First-principles data

Within HSE06 hybrid DFT, Sc6Te3SeS2(010) (C2/m, monoclinic) (slab thickness = 17.4 Å) (remark: doubtful: it includes the strain energy of another functional's geometry) is found to have a surface energy of 1.01 J/m2. Ca3Mg4(101) (I4/mmm, tetragonal) (slab thickness = 3.7 Å) was studied in MEAM (force field), where its surface energy equals 0.56 J/m2. AgCuNiSn(10-10) (R-3m, rhombohedral) (slab thickness = 5.0 Å) was studied in r2SCAN meta-GGA, where its surface energy equals 0.89 J/m2. Within HSE06 hybrid DFT, the (11-20) surface of YRh2PdGa4 (R-3m) (4.2 Å film) (remark: doubtful: it includes the strain energy of another functional's geometry) is found to have a surface energy of 1.36 J/m2. Within GGA-PBEsol, CuPS(010) (Pnma, orthorhombic) (slab thickness = 3.5 Å) is found to have a surface energy of 0.46 J/m2. Within SevenNet-l3i5 (machine-learned potential), Co5GaAl4(110) (P4/mmm, tetragonal) (slab thickness = 4.0 Å) is found to have a surface energy of 1.77 J/m2. The (010) surface of HgZn3STe3 (Amm2) (21.2 Å film) was studied in SevenNet-0 (machine-learned potential), where its surface energy equals 0.20 J/m2. YZr2N3(001) (I4/mmm, tetragonal) (slab thickness = 20.9 Å) was studied in r2SCAN meta-GGA, where its surface energy equals 1.70 J/m2. The (010) surface of BaSr4O5 (C2/m) (5.5 Å film) was studied in MACE-MPA-0 (machine-learned potential), where its surface energy equals 1.11 J/m2. Within r2SCAN meta-GGA, Al3PAs2(110) (Cmc2_1, orthorhombic) (slab thickness = 11.9 Å) is found to have a surface energy of 0.85 J/m2. The (100) surface of TaRuCo2 (I4/mmm) (9.2 Å film) was studied in DFT-LDA (remark: doubtful: it includes the strain energy of another functional's geometry), where its surface energy equals 3.43 J/m2. Within PET-OMAD-S (machine-learned potential), LaPdZnGe2(100) (I-4m2, tetragonal) (slab thickness = 4.2 Å) is found to have a surface energy of 1.13 J/m2.